First-principles data

HSE06 run on BaRa2PoO6 in R-3 finished: magnetic moment per atom = 0.0 μB/atom
r²SCAN+rVV10 run on Pm3Ca2S4 in P-3m1 finished: formation enthalpy = -2.1 eV/atom
PBE run on NdTeBr in Pmmn finished: formation enthalpy = -1.6 eV/atom
r2SCAN run on MnGa4P5 in I-4 finished: largest atomic magnetic moment = 3.70 μB, magnetic polarization J = 0.23 T, Fermi-level spin polarization magnitude = 100 %, magnetic energy difference ΔE = E_other − EFM (lowest-energy other order) = 67 meV per magnetic atom